We ran HSE06 on InAl$_5$As$_3$Sb$_3$ (P3m1) and found that its theoretical largest gap near E$_F$ is 1.006 eV and its theoretical E$_{gap}$ (HOMO-LUMO) is 1.006 eV.
When the (100) surface of BaPt2Zn4 (P42/mnm) (7.9 Å film) is calculated with r²SCAN+D3(BJ), the work function is 3.84 eV.
We ran SCAN on SnGeTe$_2$ (Fdd2) and found that its theoretical E$_g$^dir is 0.388 eV.
When Rh$_8$In (I4/mmm) is calculated with WC, the theoretical bandgap is 0.00 eV.
When the (100) surface of Rb2MgCl2Br2 (I4/mmm) (7.5 Å film) is calculated with r2SCAN, the E$_{surf}$ is 0.24 J m⁻².
When neutral Ti on the In site (Ti$_{\mathrm{In}}$) in TiFe$_4$In (F$\bar{4}$3m) (24-atom simulation cell, with respect to the elemental phases) is calculated with PBEsol (remark: doubtful), the E$_f$ is -0.84 eV.
When S substituting for O (site 1 of 2) in Ni2FeTaO6 (R3) (1 in 24) is calculated with r2SCAN, the cell parameter a is 5.111 Å, the lattice parameter c is 14.16 Å, the average bond length at the dopant site (4 nearest neighbors) is 2.251 Å and the per-atom volume change ΔV/V$_0$ is 2.970 %.
When a two-dimensional (2D) nanosheet of In$_2$Ga$_4$Te$_3$S$_3$ (Cm) (1L) is calculated with r²SCAN+D3(BJ)-ATM (remark: doubtful), the CBM depth below vacuum is 4.02 eV.
When CsTaAs$_2$O$_8$ (C2/m) is calculated with SevenNet-l3i5 (machine-learned potential), the average volume per atom is 19.1 Å³/atom.
We ran r²SCAN+SOC on PdAuIn (R$\bar{3}$m) (remark: doubtful: it includes the strain energy of another functional's geometry) and found that its formation energy per atom is -0.31 eV atom⁻¹.
We ran EV93 on the (001) surface of Rh2AsSb (P21/c) (11.5 Å film) and found that its D(E) averaged from about 0.2 eV below to about 0.2 eV above E$_F$ is 0.672 states/eV per atom.
When the (11$\bar{2}$0) surface plane of Mg$_2$Cd$_3$S$_3$Se$_2$ (R3m) (thickness t = 4.1 Å) is calculated with PBEsol+D3, the ionization energy is 6.01 eV.
When the (001) surface plane of CaRhP (P2$_1$3) (thickness t = 6.1 Å) is calculated with HSE06 (remark: doubtful: it includes the strain energy of another functional's geometry), the E$_{surf}$ is 1.35 J m⁻².
When Ga substituting for In in Hf3InN2 (P63/mmc) (1 in 6) is calculated with r2SCAN, the D(E) averaged from about 0.4 eV below to about 0.4 eV above E$_F$ is 0.403 states/eV per atom.
When the (101) surface plane of Al$_2$TeSe$_4$ (I4/m) (thickness t = 9.7 Å) is calculated with MGGAC, the CBM depth below vacuum is 4.03 eV.
When the (100) surface of CaNiSb2 (P4/nmm) (10.8 Å film) is calculated with PBEsol (remark: doubtful), the D(E) averaged from about 0.2 eV below to about 0.2 eV above E$_F$ is 0.660 states/eV per atom.
We ran PBEsol+DMFT on ScNbC$_2$ (P6$_3$/mmc) and found that its largest local d moment surviving at long times in the paramagnet is 0.040 Bohr magnetons, its largest equal-time local magnetic moment of any d shell is 1.637 Bohr magnetons and its quasiparticle mass enhancement is 1.022.
We ran r2SCAN on In substituting for Ir (In$_{\mathrm{Ir}}$) in Ba$_4$IrO$_6$ (R$\bar{3}$c) (1 of 4 replaced) and found that its cell parameter a is 10.31 Å, its lattice parameter c is 12.66 Å, its average bond length at the dopant site (6 nearest neighbors) is 2.242 Å and its per-atom volume change ΔV/V$_0$ is 1.518 %.
We ran HSE06 on a neutral Cr-site vacancy (V$_{\mathrm{Cr}}$) (site 2 of 2) in CaCr$_2$HfO$_6$ (R3) (40-site supercell) and found that its theoretical E$_{gap}$ (HOMO-LUMO) is 2.651 eV, its total magnetic moment per cell is 0.000 Bohr magnetons and its maximum site-projected spin moment is 2.558 Bohr magnetons.
Measurements on Fe0.25Ni0.75 (Pm-3m) find an ordered moment of 3.1 μB (single crystal, for Fe, 300 K, atomically ordered, neutron scattering). We ran HSE06 on FeNi3 (Fmmm) and found that its D(E) averaged from about 0.4 eV below to about 0.4 eV above E$_F$ is 0.226 states/eV per atom, its spin polarization P close to the Fermi level is -1.71 % and its maximum site-projected spin moment is 3.463 Bohr magnetons.
We ran r2SCAN on the (11$\bar{2}$0) surface plane of Y$_4$ZnC$_2$Bi (P$\bar{6}$m2) (thickness t = 7.2 Å) and found that its work function is 2.52 eV.
When K substituting for Ba (K$_{\mathrm{Ba}}$) in barium disilicide (P6/mmm) (1 of 12 replaced) is calculated with MACE-MPA-0 (machine-learned potential), the energy of substitution is 1.32 eV.
We ran PBEsol on Zr substituting for Pt (Zr$_{\mathrm{Pt}}$) (next to 3 Pt and 3 Te) in mitrofanovite Pt$_3$Te$_4$ (R$\bar{3}$m) (1 of 12 replaced) and found that its D(E) averaged from about 0.4 eV below to about 0.4 eV above E$_F$ is 0.374 states/eV per atom.
When Cd substituting for Mn (Cd$_{\mathrm{Mn}}$) in CuMnTe$_2$ (P$\bar{4}$m2) (25% Cd doping) is calculated with HSE06 (remark: doubtful: the smearing may have much effect on the result), the total magnetic moment per cell is 11.13 Bohr magnetons.
When the (010) surface plane of Pb$_4$S$_3$Se (P2$_1$/m) (thickness t = 6.3 Å) is calculated with r2SCAN, the theoretical E$_g$^dir is 1.276 eV.
We ran HISS on LiMgWPd$_9$ (I4/mmm) and found that its D(E) averaged from about 0.4 eV below to about 0.4 eV above E$_F$ is 0.383 states/eV per atom and its ΔE$_{mix}$ vs. P4/mmm Mg$_2$WPd$_9$ and P4/mmm Li$_2$WPd$_9$ is 2.607 meV/atom.
We ran r2SCAN on a neutral Sn-site vacancy (V$_{\mathrm{Sn}}$) (site 2 of 2) in Ag$_{12}$InSn$_3$ (P4/mmm) (32-site supercell) (remark: doubtful) and found that its D(E) averaged from about 0.4 eV below to about 0.4 eV above E$_F$ is 0.311 states/eV per atom.
When the (11-20) surface of BaPdP (P63/mmc) (4.2 Å film) is calculated with MACE-MPA-0 (machine-learned potential), the E$_{surf}$ is 0.79 J m⁻².
We ran MACE-MPA-0 (machine-learned potential) on a neutral Se-site vacancy (V$_{\mathrm{Se}}$) (6-fold site) in Cs$_2$ZrSe$_3$ (Cmcm) (24-atom simulation cell, with respect to the elemental phases) and found that its E$_f$ is 3.34 eV.
We ran MACE-MPA-0 (machine-learned potential) on a neutral Ir-site vacancy (V$_{\mathrm{Ir}}$) in MgIr$_2$O$_6$ (P4$_2$/mnm) (36-atom simulation cell, with respect to the elemental phases) and found that its E$_f$ is 4.68 eV.
We ran HSE06 on the (10$\bar{1}$0) surface plane of ScCuGe (P$\bar{6}$2m) (thickness t = 11.1 Å) and found that its D(E) averaged from about 0.2 eV below to about 0.2 eV above E$_F$ is 0.150 states/eV per atom.
When Ga$_6$Al$_4$As$_3$NP$_6$ (C2) is calculated with r2SCAN, the directionally averaged hole effective mass (harmonic mean) is 0.294 m0 and the ΔE$_{mix}$ vs. I$\bar{4}$m2 Ga$_3$Al$_2$N$_2$P$_3$ and I$\bar{4}$m2 Ga$_3$Al$_2$As$_2$P$_3$ is 5.805 meV/atom.